{"compound": "gas-phase oxidative addition Ir(hfac)(CO)2 + SiH4 → IrH(SiH3)(hfac)(CO)2", "system": "hfac: hexafluoroacetylacetonate", "method": "PW6B95-D3(BJ)//ωB97X-D3(BJ)", "remark": "the same calculation in ωB97M-V missed its lab check on activation energies", "enthalpy barrier at 298 K with respect to the free reactants on the singlet potential energy surface [kJ mol⁻¹]": 54.3}
{"compound": "SiF4 + GeH2 → GeH2FSiF3 (insertion, gas phase)", "method": "PBE0-D3(BJ)//ωB97X-D3(BJ)", "remark": "the same calculation in ωB97M-V missed its lab check on activation energies", "enthalpy barrier at 298 K with respect to the free reactants on the singlet potential energy surface [kJ mol⁻¹]": 28.8}
{"compound": "the gas-phase ligand exchange SiCl3CH3 + Al(CH3)3 → SiCl2(CH3)2 + Al(CH3)2Cl", "method": "PBE0-D3(BJ)//ωB97X-D3(BJ)", "remark": "not checked against measurements", "enthalpy barrier at 298 K with respect to the free reactants on the singlet potential energy surface [kJ mol⁻¹]": 67.6}
{"compound": "the gas-phase abstraction SiBr4 + GeH3 → SiBr3 + GeH3Br", "method": "PW6B95-D3(BJ)//ωB97X-D3(BJ)", "remark": "the same calculation in ωB97M-V missed its lab check on activation energies", "enthalpy of activation at 298 K (doublet pathway, from separated reactants) [kJ mol⁻¹]": 26.1}
{"compound": "silylation channel of the gas-phase NiCl2 + Si2Cl6 reaction leading to Ni(SiCl3)Cl + SiCl4", "method": "ωB97M-V//ωB97X-D3(BJ)", "remark": "not checked against measurements", "ΔH‡ (298 K, triplet path, vs. separated reactants) [kJ mol⁻¹]": 70.4}
{"compound": "gas-phase abstraction reaction of O atoms with Sn(CH3)4 to give Sn(CH2)(CH3)3 and OH", "method": "r²SCAN-D4//ωB97X-D3(BJ)", "remark": "the same calculation in ωB97M-V missed its lab check on activation energies", "ΔH‡ (298 K, triplet path, vs. separated reactants) [kJ mol⁻¹]": -23.8}
{"compound": "gas-phase abstraction Ru(EtCp)2 + F → Ru(cyclo[C(CHCH3)CHCHCHCH])(EtCp) + HF", "method": "PBE0-D3(BJ)//ωB97X-D3(BJ)", "remark": "the same calculation in ωB97M-V missed its lab check on activation energies", "enthalpy of activation at 298 K (doublet pathway, from separated reactants) [kJ mol⁻¹]": -133.3}
{"compound": "gas-phase abstraction Rh(MeCp)(chd) + Br → Rh(cyclo[C(CH2)CHCHCHCH])(chd) + HBr", "system": "chd: 1,3-cyclohexadiene", "method": "r²SCAN-D4//ωB97X-D3(BJ)", "remark": "the same calculation in ωB97M-V missed its lab check on activation energies; the saddle lies below the separated products", "enthalpy of activation at 298 K (doublet pathway, from separated reactants) [kJ mol⁻¹]": -43.4}
{"compound": "gas-phase reaction NbF5 + CH3SH → Nb(CH3S)F4 + HF", "method": "CCSD(T)//ωB97X-D3(BJ)", "remark": "the same calculation in ωB97M-V missed its lab check on activation energies; the saddle lies below the separated products; its basis overbinds saddles with such heavy atoms, so the barrier is probably too low", "enthalpy barrier at 298 K with respect to the free reactants on the singlet potential energy surface [kJ mol⁻¹]": 31.7}
{"compound": "gas-phase reaction RhF6 + CH3OH → Rh(CH3O)F5 + HF", "method": "r²SCAN-D4//ωB97X-D3(BJ)", "remark": "the same calculation in ωB97M-V missed its lab check on activation energies; a structure keeps a stray imaginary mode", "enthalpic barrier on the quartet potential energy surface at 298 K with respect to infinitely separated reactants [kJ mol⁻¹]": 16.7}
{"compound": "gas-phase reaction Hf(CH3O)3I + HI → Hf(CH3O)2I2 + CH3OH", "method": "r²SCAN-D4//ωB97X-D3(BJ)", "remark": "the same calculation in ωB97M-V missed its lab check on activation energies; the saddle lies below the separated products", "enthalpy barrier at 298 K with respect to the free reactants on the singlet potential energy surface [kJ mol⁻¹]": -10.0}
{"compound": "gas-phase abstraction Ir(EtCp)(CO)2 + H → Ir(cyclo[C(CHCH3)CHCHCHCH])(CO)2 + H2", "method": "r²SCAN-D4//ωB97X-D3(BJ)", "remark": "the same calculation in ωB97M-V missed its lab check on activation energies", "enthalpy of activation at 298 K (doublet pathway, from separated reactants) [kJ mol⁻¹]": -8.1}
{"compound": "gas-phase reaction WCl5 + HBr → WBrCl4 + HCl", "method": "r²SCAN-D4//ωB97X-D3(BJ)", "remark": "the same calculation in ωB97M-V missed its lab check on activation energies; the saddle lies below the separated products; strong spin-orbit coupling is left out", "enthalpy of activation at 298 K (doublet pathway, from separated reactants) [kJ mol⁻¹]": -4.6}
{"compound": "gas-phase exchange SiH2(CH3)(N(CH3)2) + AlH3 = SiH3N(CH3)2 + AlH2(CH3)", "method": "CCSD(T)//ωB97X-D3(BJ)", "remark": "not checked against measurements", "enthalpy barrier at 298 K with respect to the free reactants on the singlet potential energy surface [kJ mol⁻¹]": 56.0}
{"compound": "gas-phase oxidative addition RhCp + HF → RhHCpF", "method": "CCSD(T)//ωB97X-D3(BJ)", "remark": "the same calculation in ωB97M-V missed its lab check on activation energies; its basis overbinds saddles with such heavy atoms, so the barrier is probably too low", "ΔH‡ (298 K, triplet path, vs. separated reactants) [kJ mol⁻¹]": 38.6}
{"compound": "gas-phase ligand exchange between WH3Cl2 and SiH4 to form WH4Cl and SiH3Cl", "method": "r²SCAN-D4//ωB97X-D3(BJ)", "remark": "not checked against measurements; strong spin-orbit coupling is left out", "enthalpy of activation at 298 K (doublet pathway, from separated reactants) [kJ mol⁻¹]": 73.2}
{"compound": "the gas-phase protolysis NiCl2 + CH3C(O)OH → Ni(CH3C(O)O)Cl + HCl", "method": "PBE0-D3(BJ)//ωB97X-D3(BJ)", "remark": "the same calculation in ωB97M-V missed its lab check on activation energies; the saddle lies below the separated products", "ΔH‡ (298 K, triplet path, vs. separated reactants) [kJ mol⁻¹]": -38.7}
{"compound": "homogeneous gas reaction Sn(CH3)4 + OH → Sn(CH2)(CH3)3 + H2O (abstraction route)", "method": "CCSD(T)//ωB97X-D3(BJ)", "remark": "the same calculation in ωB97M-V missed its lab check on activation energies; its basis overbinds saddles with such heavy atoms, so the barrier is probably too low", "enthalpy of activation at 298 K (doublet pathway, from separated reactants) [kJ mol⁻¹]": 4.5}
{"compound": "the gas-phase protolysis Pt(CH3)I(CO)2 + HI → PtI2(CO)2 + CH4", "method": "r²SCAN-D4//ωB97X-D3(BJ)", "remark": "the same calculation in ωB97M-V missed its lab check on activation energies", "enthalpy barrier at 298 K with respect to the free reactants on the singlet potential energy surface [kJ mol⁻¹]": 75.1}
{"compound": "gas-phase ligand exchange between MoH(O)2Cl and SiH4 to form MoH2(O)2 and SiH3Cl", "method": "PW6B95-D3(BJ)//ωB97X-D3(BJ)", "remark": "not checked against measurements", "enthalpy barrier at 298 K with respect to the free reactants on the singlet potential energy surface [kJ mol⁻¹]": 77.9}
{"compound": "the gas-phase protolysis Ti(N(CH3)2)3Cp + HCOOH → Ti(N(CH3)2)3(HCOO) + CpH", "method": "PBE0-D3(BJ)//ωB97X-D3(BJ)", "remark": "the same calculation in ωB97M-V missed its lab check on activation energies; part of the path wasn't followed, so the barrier may be higher", "enthalpy barrier at 298 K with respect to the free reactants on the singlet potential energy surface [kJ mol⁻¹]": 61.3}
{"compound": "gas-phase reaction Sn(CH3)4 + PH3 → Sn(CH3)3(PH2) + CH4", "method": "PW6B95-D3(BJ)//ωB97X-D3(BJ)", "remark": "the same calculation in ωB97M-V missed its lab check on activation energies", "enthalpy barrier at 298 K with respect to the free reactants on the singlet potential energy surface [kJ mol⁻¹]": 221.7}
{"compound": "gas-phase ligand exchange between ZnCl2 and SiH(CH3)3 to form ZnHCl and SiCl(CH3)3", "method": "ωB97M-V//ωB97X-D3(BJ)", "remark": "not checked against measurements", "enthalpy barrier at 298 K with respect to the free reactants on the singlet potential energy surface [kJ mol⁻¹]": 74.5}
{"compound": "gas-phase ligand exchange between WO(CH3)F3 and Al(CH3)3 to form WO(CH3)2F2 and Al(CH3)2F", "method": "PBE0-D3(BJ)//ωB97X-D3(BJ) (ωB97X-V for some structures)", "remark": "not checked against measurements", "enthalpy barrier at 298 K with respect to the free reactants on the singlet potential energy surface [kJ mol⁻¹]": -50.0}
{"compound": "gas-phase reaction Ti(CH3O)2F2 + CH3OH → Ti(CH3O)3F + HF", "method": "CCSD(T)//ωB97X-D3(BJ)", "remark": "the same calculation in ωB97M-V missed its lab check on activation energies; the saddle lies below the separated products; its basis overbinds saddles with such heavy atoms, so the barrier is probably too low", "enthalpy barrier at 298 K with respect to the free reactants on the singlet potential energy surface [kJ mol⁻¹]": 9.5}
{"compound": "gas-phase reaction Al(CH3)2Cl + PH3 → Al(CH3)2(PH2) + HCl", "method": "PBE0-D3(BJ)//ωB97X-D3(BJ)", "remark": "the same calculation in ωB97M-V missed its lab check on activation energies; the saddle lies below the separated products", "enthalpy barrier at 298 K with respect to the free reactants on the singlet potential energy surface [kJ mol⁻¹]": 83.5}
{"compound": "gas-phase reaction of Ru(CH2CHCHCH2)(CO)2 with CH3CH2I giving the oxidative-addition product Ru(CH2CHCHCH2)(C2H5)I(CO)2", "method": "PW6B95-D3(BJ)//ωB97X-D3(BJ)", "remark": "the same calculation in ωB97M-V missed its lab check on activation energies; backside and radical paths weren't searched", "enthalpy barrier at 298 K with respect to the free reactants on the singlet potential energy surface [kJ mol⁻¹]": 50.5}
{"compound": "the gas-phase abstraction Ru(cymene)(tmm) + CH3 → Ru(cyclo[C(CH(CH3)2)CHCHC(CH2)CHCH])(tmm) + CH4", "system": "cymene: p-cymene, tmm: trimethylenemethane", "method": "PBE0-D3(BJ)//ωB97X-D3(BJ)", "remark": "the same calculation in ωB97M-V missed its lab check on activation energies", "enthalpy of activation at 298 K (doublet pathway, from separated reactants) [kJ mol⁻¹]": 31.7}
{"compound": "the gas-phase protolysis MoHCp(CO)3 + HCOOH → Mo(HCOO)Cp(CO)3 + H2", "method": "ωB97M-V//ωB97X-D3(BJ)", "remark": "this method missed its lab check on activation energies", "enthalpy barrier at 298 K with respect to the free reactants on the singlet potential energy surface [kJ mol⁻¹]": 162.9}
{"compound": "gas-phase reaction of IrH(CO)3 with CH3OH giving the oxidative-addition product IrH2(CH3O)(CO)3", "method": "PBE0-D3(BJ)//ωB97X-D3(BJ)", "remark": "the same calculation in ωB97M-V missed its lab check on activation energies", "enthalpy barrier at 298 K with respect to the free reactants on the singlet potential energy surface [kJ mol⁻¹]": 124.9}
{"compound": "gas-phase reaction SiCl2(OH)2 + H2O → SiCl(OH)3 + HCl", "method": "PBE0-D3(BJ)//ωB97X-D3(BJ)", "remark": "the same calculation in ωB97M-V missed its lab check on activation energies; part of the path wasn't followed, so the barrier may be higher", "enthalpy barrier at 298 K with respect to the free reactants on the singlet potential energy surface [kJ mol⁻¹]": 45.9}
{"compound": "gas-phase ligand exchange between BH2Br and SiH4 to form BH3 and SiH3Br", "method": "PW6B95-D3(BJ)//ωB97X-D3(BJ)", "remark": "not checked against measurements", "enthalpy barrier at 298 K with respect to the free reactants on the singlet potential energy surface [kJ mol⁻¹]": 36.3}